Relaxed structures from a DFT study of Ni at the coincidence interface of Cu(111) with O-terminated α-quartz SiO2(0001)

They can include metastable forms and reference structures, such as a clean host or a free molecule. Learned potentials proposed many of the starting structures, and made any amorphous part.

A periodic cell (Cu86NiO36Si15, net moment 0.3 μB), relaxed in r2SCAN with the first 21 atoms held:
138
Lattice="7.585 4.3792 0 -7.585 4.3792 0 0.9284 1.6236 25.1475" pbc="T T T"
Si -5.202 5.273 21.644
Si -0.145 5.273 21.644
Si 4.911 5.273 21.644
O -0.626 3.957 22.442
O 4.431 3.957 22.442
O 1.903 8.336 22.442
O -5.014 6.44 22.781
O 0.042 6.44 22.781
O 5.099 6.44 22.781
Cu -2.304 3.803 23.806
Cu 2.752 3.803 23.806
Cu 0.224 8.182 23.806
Cu 0.218 3.717 24.172
Cu -6.228 5.935 24.248
Cu -3.625 5.899 24.156
Cu -1.172 5.935 24.248
Cu 1.432 5.899 24.156
Cu 3.885 5.936 24.248
Cu 6.489 5.899 24.156
Cu -2.31 8.096 24.172
Cu 2.747 8.097 24.172
Cu -2.052 1.403 1.01
Cu 0.505 1.42 1.024
Cu -3.322 3.564 0.99
Cu 1.735 3.564 0.99
Cu -4.58 5.783 1.009
Cu -2.022 5.8 1.023
Cu 0.477 5.782 1.009
Cu 3.033 5.799 1.024
Cu -0.794 7.943 0.99
Cu -5.832 3.576 1.076
Cu -0.776 3.576 1.075
Cu 4.282 3.577 1.076
Cu -2.057 2.86 3.092
Cu 0.489 2.861 3.108
Cu 3 2.86 3.091
Cu -3.311 5.048 3.076
Cu 1.745 5.047 3.078
Cu 6.802 5.047 3.077
Cu -5.838 5.054 3.093
Cu -0.78 5.055 3.091
Cu 4.276 5.055 3.092
Cu -2.039 7.24 3.112
Cu 0.471 7.24 3.091
Cu 3.018 7.24 3.108
Cu -0.791 2.131 5.149
Cu -2.054 4.324 5.15
Cu 1.737 6.512 5.147
Cu 1.745 2.134 5.167
Cu -4.577 4.326 5.161
Cu 0.478 4.326 5.162
Cu 3.003 4.323 5.151
Cu 5.535 4.326 5.165
Cu -3.321 6.511 5.153
Cu -0.784 6.512 5.17
Cu 4.273 6.513 5.169
Cu 0.474 8.702 5.152
Cu 0.469 1.405 7.206
Cu -3.316 3.6 7.239
Cu -0.798 3.594 7.208
Cu 1.741 3.599 7.239
Cu 4.258 3.594 7.212
Cu -4.585 5.786 7.246
Cu -2.061 5.783 7.209
Cu 0.475 5.786 7.24
Cu 2.996 5.784 7.207
Cu 5.53 5.789 7.243
Cu -0.788 7.978 7.241
Cu 1.732 7.974 7.207
Cu -2.041 2.878 9.329
Cu 0.451 2.857 9.251
Cu 3.015 2.874 9.33
Cu -5.888 5.037 9.269
Cu -0.822 5.047 9.265
Cu 4.235 5.043 9.266
Cu -3.307 5.076 9.326
Cu 1.75 5.071 9.324
Cu 6.799 5.072 9.325
Cu -2.075 7.24 9.259
Cu 0.485 7.249 9.324
Cu 2.98 7.24 9.252
Cu 1.705 2.095 11.23
Cu -4.632 4.339 11.229
Cu 0.421 4.33 11.222
Cu 5.469 4.342 11.246
Cu -0.815 6.469 11.245
Cu 4.235 6.481 11.226
Cu -2.097 4.304 11.444
Cu 2.954 4.302 11.443
Cu 1.722 6.519 11.449
Cu 0.433 8.677 11.448
Cu -0.812 2.137 11.453
Cu -3.34 6.525 11.464
Ni -1.465 7.602 13.204
Cu 1.017 3.224 13.317
Cu 3.616 7.616 13.316
O 2.581 4.134 13.426
O -2.414 4.165 13.438
O 0.11 8.492 13.413
O -0.53 2.276 13.474
O -3.039 6.709 13.456
O 2.059 6.687 13.46
Si -2.659 5.446 14.394
Si 2.392 5.411 14.397
Si 7.442 5.376 14.389
O 1.217 1.383 15.195
O -1.301 5.834 15.199
O 3.763 5.758 15.196
O 6.278 4.996 15.45
O -3.832 5.077 15.453
O 1.216 5.078 15.46
Si -5.217 5.324 16.247
Si -0.166 5.349 16.248
Si 4.906 5.299 16.247
O -0.619 3.965 16.937
O 4.453 3.931 16.964
O 1.941 8.319 16.954
O -5.036 6.508 17.323
O 0.037 6.515 17.337
O 5.117 6.492 17.307
Si -1.548 3.223 18.039
Si 3.496 3.215 18.056
Si 0.986 7.608 18.054
O -2.51 4.316 18.732
O 2.549 4.327 18.737
O 0.036 8.719 18.731
O -0.597 2.501 19.122
O -3.15 6.856 19.137
O 1.924 6.874 19.139
Si -2.667 5.485 19.846
Si 2.393 5.498 19.848
Si 7.453 5.508 19.843
O -1.237 5.749 20.542
O -6.29 5.764 20.547
O 3.821 5.755 20.546
O -3.773 5.02 20.92
O 1.284 5.031 20.919
O 6.339 5.039 20.909

A slab (Cu86NiO36Si15), relaxed in r2SCAN with the first 21 atoms held:
138
Lattice="7.585 4.3792 0 -7.585 4.3792 0 0 0 38.24" pbc="T T F"
Si -5.202 5.273 15.037
Si -0.145 5.273 15.037
Si 4.911 5.273 15.037
O -5.682 3.957 15.834
O -0.626 3.957 15.834
O 4.431 3.957 15.834
O -2.486 2.061 16.173
O 2.571 2.061 16.173
O 0.042 6.44 16.173
Cu -2.304 3.803 17.198
Cu 2.752 3.803 17.198
Cu 0.224 8.182 17.198
Cu -1.096 1.52 17.548
Cu -3.625 5.899 17.548
Cu 1.432 5.899 17.548
Cu 1.357 1.556 17.64
Cu -4.838 3.718 17.564
Cu 0.218 3.717 17.564
Cu 5.275 3.717 17.564
Cu -1.172 5.935 17.64
Cu 3.885 5.936 17.64
O -0.528 1.847 6.503
O -3.055 6.225 6.503
O 2 6.226 6.503
O -0.758 3.026 7.58
O 4.3 3.025 7.579
O 1.771 7.404 7.58
Si -0.221 1.569 8.067
Si -2.749 5.947 8.067
Si 2.308 5.947 8.067
O 1.272 1.402 8.599
O -1.257 5.78 8.599
O 3.8 5.78 8.598
O -3.754 5.071 8.973
O 1.303 5.071 8.973
O 6.36 5.071 8.974
Si -5.202 5.306 9.664
Si -0.145 5.305 9.664
Si 4.911 5.306 9.664
O -5.661 3.917 10.356
O -0.603 3.916 10.356
O 4.453 3.917 10.356
O -2.517 2.098 10.774
O 2.541 2.098 10.774
O 0.012 6.477 10.774
Si -1.569 3.215 11.454
Si 3.488 3.215 11.454
Si 0.96 7.594 11.454
O -2.507 4.34 12.131
O 2.549 4.34 12.131
O 0.021 8.719 12.132
O -0.624 2.504 12.558
O -3.152 6.884 12.558
O 1.905 6.884 12.557
Si -0.14 1.125 13.243
Si -2.668 5.504 13.243
Si 2.389 5.504 13.243
O -1.239 5.76 13.95
O 3.818 5.76 13.95
O 1.289 1.381 13.95
O -3.767 5.027 14.327
O 1.29 5.027 14.327
O 6.346 5.026 14.327
Cu 0.136 0.809 19.529
Cu -1.119 3.027 19.549
Cu 3.939 3.026 19.55
Cu -2.391 5.188 19.53
Cu 2.665 5.188 19.53
Cu 1.409 7.406 19.549
Cu -3.619 3.045 19.562
Cu 1.436 3.044 19.561
Cu -4.9 5.2 19.615
Cu 0.157 5.199 19.615
Cu 5.213 5.199 19.614
Cu -1.092 7.424 19.562
Cu -2.376 2.297 21.627
Cu 0.15 2.291 21.618
Cu 2.679 2.298 21.627
Cu -6.182 4.483 21.626
Cu -3.633 4.485 21.646
Cu -1.123 4.482 21.63
Cu 1.422 4.482 21.65
Cu 3.933 4.481 21.631
Cu 6.478 4.485 21.649
Cu -2.376 6.671 21.619
Cu 0.151 6.676 21.627
Cu 2.679 6.669 21.614
Cu -1.113 1.569 23.702
Cu 1.416 1.565 23.69
Cu -4.906 3.754 23.682
Cu -2.373 3.754 23.701
Cu 0.15 3.754 23.692
Cu 2.683 3.751 23.709
Cu 5.207 3.754 23.693
Cu -3.638 5.948 23.693
Cu -1.11 5.945 23.697
Cu 1.417 5.947 23.693
Cu 3.945 5.943 23.69
Cu 0.155 8.132 23.7
Cu -3.638 3.025 25.748
Cu -4.902 5.217 25.749
Cu 0.154 0.837 25.763
Cu -1.111 3.029 25.768
Cu 1.415 3.023 25.762
Cu 3.949 3.023 25.768
Cu -2.374 5.217 25.763
Cu 0.157 5.216 25.764
Cu 2.683 5.217 25.763
Cu 5.207 5.215 25.764
Cu -1.109 7.408 25.763
Cu 1.418 7.405 25.754
Cu -2.371 2.297 27.828
Cu 0.154 2.297 27.824
Cu 2.685 2.299 27.827
Cu -6.158 4.485 27.813
Cu -3.641 4.483 27.812
Cu -1.107 4.49 27.824
Cu 1.424 4.484 27.823
Cu 3.948 4.485 27.825
Cu 6.477 4.49 27.824
Cu -2.368 6.676 27.824
Cu 0.156 6.677 27.828
Cu 2.686 6.683 27.813
Ni -4.904 3.757 29.818
Cu -1.09 1.557 29.894
Cu 1.417 1.597 29.87
Cu -2.348 3.743 29.871
Cu 0.154 3.756 29.86
Cu 2.684 3.779 29.895
Cu 5.211 3.757 29.861
Cu -1.129 5.935 29.893
Cu 1.396 5.931 29.869
Cu 3.97 5.931 29.872
Cu -3.637 5.975 29.87
Cu 0.131 8.123 29.874
Cu -6.113 4.467 31.738
Cu -3.685 4.46 31.737
Cu 2.682 6.737 31.737

A slab (Cu86NiO36Si15), relaxed in r2SCAN with the first 21 atoms held:
138
Lattice="7.585 4.3792 0 -7.585 4.3792 0 0 0 38.24" pbc="T T F"
Si -5.202 5.273 15.037
Si -0.145 5.273 15.037
Si 4.911 5.273 15.037
O -5.682 3.957 15.834
O -0.626 3.957 15.834
O 4.431 3.957 15.834
O -2.486 2.061 16.173
O 2.571 2.061 16.173
O 0.042 6.44 16.173
Cu -2.304 3.803 17.198
Cu 2.752 3.803 17.198
Cu 0.224 8.182 17.198
Cu -1.096 1.52 17.548
Cu -3.625 5.899 17.548
Cu 1.432 5.899 17.548
Cu 1.357 1.556 17.64
Cu -4.838 3.718 17.564
Cu 0.218 3.717 17.564
Cu 5.275 3.717 17.564
Cu -1.172 5.935 17.64
Cu 3.885 5.936 17.64
O -0.53 1.845 6.503
O -3.056 6.23 6.505
O 2.002 6.224 6.502
O -0.756 3.022 7.582
O 4.301 3.027 7.585
O 1.769 7.406 7.575
Si -0.221 1.564 8.067
Si -2.748 5.948 8.068
Si 2.308 5.951 8.067
O 1.271 1.394 8.598
O -1.256 5.779 8.599
O 3.8 5.787 8.601
O -3.753 5.07 8.973
O 1.304 5.074 8.974
O 6.358 5.068 8.973
Si -5.202 5.303 9.664
Si -0.144 5.306 9.664
Si 4.911 5.307 9.664
O -5.658 3.915 10.358
O -0.601 3.917 10.357
O 4.449 3.918 10.355
O -2.513 2.097 10.775
O 2.539 2.097 10.773
O 0.011 6.478 10.774
Si -1.567 3.216 11.455
Si 3.486 3.215 11.454
Si 0.96 7.594 11.455
O -2.506 4.341 12.131
O 2.548 4.339 12.132
O 0.022 8.72 12.131
O -0.623 2.506 12.56
O -3.153 6.884 12.556
O 1.903 6.883 12.559
Si -0.14 1.125 13.244
Si -2.668 5.505 13.243
Si 2.389 5.504 13.244
O -1.239 5.76 13.95
O 3.818 5.76 13.949
O 1.289 1.381 13.95
O -3.767 5.027 14.326
O 1.29 5.026 14.328
O 6.346 5.026 14.327
Cu 0.137 0.809 19.53
Cu -1.118 3.027 19.549
Cu -2.391 5.189 19.531
Cu 2.666 5.188 19.53
Cu 1.409 7.406 19.549
Cu -3.617 3.045 19.561
Cu 1.436 3.044 19.562
Cu 3.94 3.025 19.551
Cu -4.899 5.201 19.614
Cu 0.159 5.199 19.615
Cu 5.213 5.199 19.614
Cu -1.091 7.425 19.562
Cu -2.375 2.298 21.628
Cu 0.152 2.291 21.62
Cu 2.681 2.299 21.628
Cu -6.18 4.483 21.627
Cu -3.632 4.485 21.646
Cu -1.12 4.483 21.63
Cu 3.934 4.481 21.632
Cu 6.478 4.486 21.649
Cu -2.374 6.671 21.619
Cu 0.152 6.677 21.627
Cu 2.681 6.671 21.613
Cu 1.425 4.482 21.65
Cu -1.111 1.57 23.701
Cu 1.419 1.566 23.692
Cu -4.903 3.757 23.686
Cu -2.369 3.755 23.7
Cu 0.155 3.754 23.694
Cu 2.686 3.751 23.711
Cu 5.209 3.754 23.695
Cu -3.635 5.949 23.694
Cu -1.106 5.946 23.696
Cu 1.421 5.949 23.691
Cu 3.948 5.944 23.689
Cu 0.157 8.134 23.699
Cu -3.633 3.028 25.747
Cu 0.153 0.839 25.759
Cu -1.106 3.03 25.768
Cu 1.424 3.02 25.768
Cu 3.946 3.02 25.774
Cu -4.899 5.226 25.756
Cu -2.365 5.219 25.759
Cu 0.164 5.217 25.763
Cu 2.686 5.217 25.756
Cu 5.208 5.216 25.763
Cu -1.106 7.409 25.762
Cu 1.421 7.408 25.753
Cu -2.366 2.298 27.83
Cu 0.168 2.301 27.82
Ni 2.689 2.299 27.826
Cu -6.156 4.5 27.798
Cu -3.633 4.499 27.796
Cu -1.101 4.493 27.822
Cu 1.433 4.474 27.818
Cu 3.947 4.474 27.819
Cu 6.48 4.492 27.822
Cu -2.371 6.679 27.819
Cu 0.161 6.678 27.83
Cu 2.691 6.674 27.799
Cu -4.896 3.759 29.791
Cu -3.631 5.99 29.847
Cu -1.079 1.556 29.897
Cu 1.422 1.611 29.851
Cu -2.333 3.744 29.875
Cu 0.156 3.759 29.863
Cu 2.689 3.775 29.873
Cu 5.221 3.758 29.863
Cu -1.128 5.934 29.897
Cu 1.398 5.918 29.871
Cu 3.982 5.915 29.87
Cu 0.126 8.124 29.875
Cu -6.112 4.49 31.73
Cu -3.673 4.495 31.731
Cu 2.698 6.75 31.73

A slab (Cu86NiO36Si15), relaxed in r2SCAN with the first 21 atoms held:
138
Lattice="7.585 4.3792 0 -7.585 4.3792 0 0 0 38.24" pbc="T T F"
Si -5.202 5.273 15.037
Si -0.145 5.273 15.037
Si 4.911 5.273 15.037
O -5.682 3.957 15.834
O -0.626 3.957 15.834
O 4.431 3.957 15.834
O -2.486 2.061 16.173
O 2.571 2.061 16.173
O 0.042 6.44 16.173
Cu -2.304 3.803 17.198
Cu 2.752 3.803 17.198
Cu 0.224 8.182 17.198
Cu -1.096 1.52 17.548
Cu -3.625 5.899 17.548
Cu 1.432 5.899 17.548
Cu 1.357 1.556 17.64
Cu -4.838 3.718 17.564
Cu 0.218 3.717 17.564
Cu 5.275 3.717 17.564
Cu -1.172 5.935 17.64
Cu 3.885 5.936 17.64
O -0.528 1.846 6.502
O -3.057 6.226 6.503
O 2 6.224 6.502
O -0.758 3.024 7.579
O 4.298 3.025 7.58
O 1.77 7.403 7.579
Si -0.221 1.568 8.067
Si -2.749 5.947 8.067
Si 2.307 5.947 8.067
O 1.271 1.401 8.598
O -1.257 5.779 8.598
O 3.799 5.78 8.598
O -3.754 5.07 8.973
O 1.302 5.07 8.973
O 6.359 5.07 8.973
Si -5.202 5.305 9.663
Si -0.146 5.305 9.663
Si 4.911 5.305 9.663
O -5.661 3.916 10.356
O -0.604 3.916 10.356
O 4.452 3.917 10.356
O -2.516 2.097 10.773
O 2.541 2.097 10.773
O 0.012 6.477 10.773
Si -1.569 3.214 11.454
Si 3.488 3.214 11.454
Si 0.959 7.594 11.454
O -2.507 4.339 12.132
O 2.55 4.338 12.132
O 0.021 8.718 12.132
O -0.623 2.503 12.557
O -3.152 6.883 12.557
O 1.904 6.882 12.556
Si -0.14 1.124 13.243
Si -2.667 5.503 13.243
Si 2.389 5.503 13.243
O 1.289 1.38 13.95
O -1.239 5.76 13.949
O 3.817 5.76 13.95
O -3.767 5.026 14.327
O 1.29 5.026 14.327
O 6.346 5.026 14.327
Cu 0.138 0.809 19.53
Cu -1.117 3.027 19.549
Cu -2.389 5.188 19.531
Cu 2.667 5.187 19.53
Cu 1.411 7.405 19.549
Cu -3.616 3.045 19.561
Cu 1.438 3.044 19.561
Cu 3.942 3.025 19.551
Cu -4.899 5.2 19.614
Cu 0.161 5.199 19.615
Cu 5.215 5.197 19.614
Cu -1.091 7.425 19.563
Cu -2.372 2.297 21.626
Cu 0.153 2.291 21.619
Cu 2.683 2.299 21.628
Cu -6.179 4.481 21.627
Cu -3.631 4.486 21.645
Cu -1.118 4.484 21.629
Cu 3.937 4.48 21.633
Cu -2.372 6.671 21.621
Cu 0.155 6.677 21.627
Cu 2.686 6.67 21.614
Cu 1.428 4.481 21.65
Cu 6.481 4.484 21.652
Cu -1.108 1.567 23.703
Cu 1.42 1.563 23.69
Cu 2.691 3.749 23.713
Cu -4.901 3.755 23.682
Cu -2.367 3.757 23.693
Cu 0.159 3.755 23.691
Cu 5.213 3.752 23.698
Cu -1.102 5.948 23.697
Cu 1.429 5.948 23.689
Cu 3.954 5.942 23.692
Cu -3.634 5.95 23.696
Cu 0.159 8.131 23.706
Cu -3.629 3.027 25.74
Cu 0.156 0.836 25.766
Cu -1.105 3.032 25.756
Cu 1.425 3.018 25.761
Cu 3.959 3.024 25.784
Cu -4.896 5.219 25.751
Cu -2.363 5.225 25.754
Cu 0.174 5.222 25.756
Cu 2.697 5.212 25.762
Cu 5.217 5.21 25.773
Cu -1.103 7.408 25.779
Cu 1.428 7.404 25.755
Cu -2.367 2.29 27.815
Cu 0.15 2.304 27.815
Cu 2.701 2.296 27.843
Cu -6.158 4.488 27.807
Cu -3.618 4.49 27.793
Cu -1.083 4.504 27.793
Cu 1.437 4.473 27.813
Cu 0.163 6.688 27.838
Cu 2.7 6.67 27.799
Cu 3.961 4.49 27.852
Cu 6.491 4.486 27.856
Cu -2.365 6.674 27.854
Ni -2.294 3.75 29.748
Cu 1.4 1.627 29.845
Cu -4.878 3.747 29.784
Cu 1.39 5.903 29.835
Cu -1.096 1.576 29.905
Cu 0.148 3.762 29.865
Cu 2.7 3.781 29.907
Cu 5.224 3.751 29.89
Cu -3.633 5.937 29.937
Cu -1.125 5.924 29.905
Cu 3.996 5.96 29.93
Cu 0.161 8.132 29.941
Cu -3.495 4.193 31.695
Cu -5.921 4.6 31.739
Cu 2.537 6.712 31.738
